According to DFT (r2SCAN), bulk InP (F-43m) in which 1.56% of the phosphorus sites are occupied by antimony (impurity density 3.1×10²⁰ cm⁻³) (periodic array of neutral dopants, at the undoped r2SCAN+rVV10 lattice) (remark: not checked against measurements) has a direction-averaged linear strain of the lattice at zero stress of 0.166 %, a solute lattice expansion coefficient (linear strain per solute number density) of 5.40 Å3 and a calculated ΔE_g from dopant-induced strain only of -0.029 eV.

According to DFT (r2SCAN), bulk BAs (F-43m) in which 1.56% of the arsenic sites are occupied by tellurium (impurity density 5.7×10²⁰ cm⁻³) (periodic array of neutral dopants, at the undoped r2SCAN lattice) (remark: not checked against measurements) has a direction-averaged linear strain of the lattice at zero stress of 0.160 %, a solute lattice expansion coefficient (linear strain per solute number density) of 2.80 Å3 and a calculated ΔE_g from dopant-induced strain only of 0.005 eV.

At the DFT (r2SCAN) level, bulk InSb (F-43m) in which 6.25% of the antimony sites are occupied by oxygen (impurity density 9.0×10²⁰ cm⁻³) (periodic array of neutral dopants, at the undoped r2SCAN+rVV10 lattice) (remark: not checked against measurements) shows a direction-averaged linear strain of the lattice at zero stress of -1.257 %, a solute lattice expansion coefficient (linear strain per solute number density) of -13.94 Å3 and a calculated ΔE_g from dopant-induced strain only of 0.230 eV.